Calculated properties

Formula & Symmetry & Case & Theory & Remark & E(pair) − E(isolated defects) [eV] \\
\hline
trigonal Al$_{4}$GaB$_{7}$P$_{12}$ & P3m1, No. 156 & well-separated dopants & r²SCAN & doubtful: the reference from which the result counts may be unsound & -0.609 \\
triclinic Ba$_{9}$LaAu$_{4}$Bi$_{2}$ & P1, No. 1 & two dopants in close proximity & HSE & doubtful: it includes the strain energy of another functional's geometry & -0.404 \\
Ta4Co7IrAl4 & Fd-3m & far pair & PET-OMat-S (machine-learned potential) & - & 0.020 \\
Li4Mn2Br7Cl & P1 & close pair & PET-OMat-S (machine-learned potential) & - & 0.007 \\
triclinic Mg$_{3}$Zn$_{18}$S$_{9}$P$_{2}$Te$_{10}$ & P1, No. 1 & middle one of the dopant pairs & GGA-PBEsol & doubtful: the k-mesh, or the interpolation on it, may be too coarse & 0.053 \\
triclinic Pt$_{4}$Ag$_{2}$Se$_{7}$S & P1, No. 1 & middle one of the dopant pairs & PET-OMAD-S (machine-learned potential) & - & -0.003 \\
ZrAl8B18 & R-3m & far pair & MS-B86bl & doubtful: it includes the strain energy of another functional's geometry & -0.011 \\
monoclinic Ca$_{2}$Au$_{4}$SO$_{7}$ & C2, No. 5 & well-separated dopants & optB86b-vdW & doubtful: it includes the strain energy of another functional's geometry & 0.132 \\
Ni17Si & P-6m2 & far pair & SevenNet-l3i5 (machine-learned potential) & - & -0.083 \\
orthorhombic ZrV$_{7}$C$_{4}$S$_{4}$ & Cmc2$_{1}$, No. 36 & well-separated dopants & OFR2 & doubtful: it includes the strain energy of another functional's geometry & -0.044 \\
monoclinic Zn$_{8}$CdSe$_{9}$ & Cm, No. 8 & two dopants in close proximity & GGA-PBEsol & - & 0.072 \\
triclinic Cd$_{2}$Sn$_{4}$Zn$_{2}$O$_{7}$N & P1, No. 1 & two dopants in close proximity & B3LYP & doubtful: it includes the strain energy of another functional's geometry & -0.661 \\